Calculated properties

PET-OMAD-S (machine-learned potential) run on PdAuAgIn (P42/mmc), neutral Au-on-In antisite, 32-atom cell, from the pure elements finished: formation energy = 0.54 eV
DFT (PBEsol) run on Cd2Zn4S5Se (No. 8), neutral Se_i, 36-atom supercell, elemental reference states finished: formation energy = 1.84 eV
DFT-LDA run on mercurous sulfate (Hg2SO4) (No. 13), neutral V_Hg, 28-atom supercell, elemental reference states finished: formation energy = 2.09 eV
SevenNet-0 (machine-learned potential) run on CaPbTi2O6 (Amm2), neutral O vacancy (site 1 of 4), 30-atom cell, from the pure elements finished: formation energy = 5.20 eV
r2SCAN meta-GGA run on CaY3Si8 (No. 115), neutral V_Si (site 2 of 4), 48-atom supercell, elemental reference states finished: formation energy = -0.11 eV
DFT (PBEsol) run on Sc3RuPd2 (No. 123), neutral V_Ru, 24-atom supercell, elemental reference states finished: formation energy = 1.76 eV
LAK run on InGa3Al4As8 (No. 5), neutral Al_Ga (site 1 of 2), 32-atom supercell, elemental reference states (remark: doubtful: it includes the strain energy of another functional's geometry) finished: formation energy = -0.23 eV
MACE-MPA-0 (machine-learned potential) run on TiTaWRu (No. 99), neutral V_W, 32-atom supercell, elemental reference states finished: formation energy = 2.53 eV
DFT (PBEsol) run on ordered BaIn2.5Al1.5 (No. 115), neutral V_Al (4-fold site), 30-atom supercell, elemental reference states finished: formation energy = 0.88 eV
r2SCAN+D3(BJ)-ATM+SOC run on Cd2Zn3S2Se3 (Imm2), neutral Zn interstitial, 30-atom cell, from the pure elements (remark: doubtful: it includes the strain energy of another functional's geometry) finished: formation energy = 2.53 eV
r2SCAN meta-GGA run on ordered Ga0.375Al0.625P (No. 160), neutral V_Ga (site 3 of 3), 48-atom supercell, elemental reference states finished: formation energy = 5.01 eV
optPBE-vdW run on ScPd2Ag (No. 123), neutral V_Sc, 32-atom supercell, elemental reference states finished: formation energy = 2.33 eV
DFT (PBEsol) run on V3Mn2Al2 (No. 166), neutral Vac_Al, 28-atom supercell, elemental reference states finished: formation energy = 4.04 eV
DFT (PBEsol) run on CsKZn2As2 (No. 164), neutral As_i, 24-atom supercell, elemental reference states finished: formation energy = 1.46 eV
PET-OMat-S (machine-learned potential) run on In7As5Sb2 (No. 71), neutral V_In (site 3 of 4), 28-atom supercell, elemental reference states finished: formation energy = 1.21 eV
HSE06 hybrid DFT run on Sr2TiGaO6 (No. 225), neutral V_O, 30-atom supercell, elemental reference states (remark: doubtful: it includes the strain energy of another functional's geometry) finished: formation energy = -2.01 eV
HSE06 hybrid DFT run on La3YSb4 (No. 65), neutral V_Y, 32-atom supercell, elemental reference states (remark: doubtful: it includes the strain energy of another functional's geometry) finished: formation energy = 6.18 eV
DFT (PBEsol) run on Rh3InPbS2 (No. 166), neutral Rh_S, 28-atom supercell, elemental reference states finished: formation energy = 2.88 eV
HSE06 hybrid DFT run on Sc4GaAl2N7 (No. 8), neutral V_Sc (site 1 of 4), 28-atom supercell, elemental reference states (remark: doubtful: it includes the strain energy of another functional's geometry) finished: formation energy = 10.94 eV
MS-B86bl run on Ta2Pd9Te (No. 123), neutral Pd_Ta, 24-atom supercell, elemental reference states (remark: doubtful: it includes the strain energy of another functional's geometry) finished: formation energy = 1.20 eV
DFT (PBEsol) run on LaInAl (No. 187), neutral Al_In, 36-atom supercell, elemental reference states (remark: doubtful: the cell's symmetry or starting geometry may have kept it from a lower structure) finished: formation energy = 0.13 eV
r2SCAN+SOC run on BaPt4Al6 (No. 187), neutral V_Al (11-fold site), 33-atom supercell, elemental reference states (remark: doubtful: it includes the strain energy of another functional's geometry) finished: formation energy = 2.51 eV
PET-OMAD-S (machine-learned potential) run on Pt2NiSi4 (No. 166), neutral Pt_Si (9-fold site), 28-atom supercell, elemental reference states finished: formation energy = 0.72 eV
r2SCAN meta-GGA run on Y5BSe4 (No. 87), neutral V_Y (next to 2 B and 4 Se), 40-atom supercell, elemental reference states finished: formation energy = 3.03 eV